| Compound | Symmetry | Theory | Remark | Result | measured |
|---|---|---|---|---|---|
| orthorhombic CsPbPSe4 | Pnma | r2SCAN+rVV10 | - | E_hull 0.0 meV atom⁻¹; cohesive energy (E_coh) 3.31 eV/atom; mass density 5.24 g cm⁻³; formation energy E_f calculated with spin–orbit coupling (SOC) -0.668 eV/atom | density 5.226 g/cm³ (orthorhombic, calculated from X-ray cell) |
| triclinic C24H22FeN4O2 | P-1 | r2SCAN+rVV10 | - | CBM effective mass 4.10 m0 | - |
| hexagonal ZnIn2S4 | P63mc | r2SCAN+rVV10 | - | bulk modulus K 52 GPa | - |
| Ta2Cu3Ge | P63/mmc | r²SCAN | - | lightness in the CIE L*a*b* color space 76; CIELAB red-green coordinate a* 3; CIELAB yellow-blue coordinate b* 3; colour coordinate C* (CIELAB) 5 | - |
| MnCuZnGa | Pmmm | r²SCAN | - | mean atoms-in-molecules (AIM) basin volume for Mn 12.1 Å^3; mean atoms-in-molecules (AIM) basin volume for Cu 13.5 Å^3; mean atoms-in-molecules (AIM) basin volume for Zn 13.2 Å^3; mean atoms-in-molecules (AIM) basin volume for Ga 15.0 Å^3 | - |
| monoclinic U2(C2O4)F6·2H2O | C2/c | r2SCAN+U shifted to the HSE06 gap | - | index of refraction at 589 nm for light polarized 26° from the c-axis 1.59; b-axis refractive index at 589 nm 1.65; refractive index at 589 nm for light polarized at 33° to a 1.77 | - |
| monoclinic CsAgBi2O4 | C2/m | r2SCAN+rVV10 | - | mean atoms-in-molecules (AIM) charge on Cs 0.83 e; mean atoms-in-molecules (AIM) charge on Ag 0.43 e; mean atoms-in-molecules (AIM) charge on Bi 1.80 e; mean atoms-in-molecules (AIM) charge on O -1.22 e | - |
| monoclinic GaTeI7 | Pc | r2SCAN+rVV10 | - | mean atoms-in-molecules (AIM) charge on Ga 1.04 e; mean atoms-in-molecules (AIM) charge on Te 0.80 e; mean atoms-in-molecules (AIM) charge on I -0.26 e | - |
| rhombohedral AgNb3VS8 | R3m | r2SCAN+rVV10 | - | Ag 4d PDOS at EF (states/eV/Ag atom) 0.018; Nb 4d PDOS at EF (states/eV/Nb atom) 1.06; V 3d PDOS at EF (states/eV/V atom) 0.34; S 3p PDOS at EF (states/eV/S atom) 0.12 | - |
| monoclinic Pd2Pt8Ge | C2/m | r²SCAN | - | mean atoms-in-molecules (AIM) charge on Pd 0.12 e; mean atoms-in-molecules (AIM) charge on Pt -0.14 e; mean atoms-in-molecules (AIM) charge on Ge 0.87 e | - |
| tetragonal BaIn6Sn | P4/mmm | r²SCAN | - | electronic density of states at the Fermi level N(EF) 0.39 per eV per atom | - |
| tetragonal V2WMn3 | P4/mmm | r²SCAN | may be wrong, to judge by measurements | avg. spin mag. moment per V (own + induced) 2.1 μ_B | - |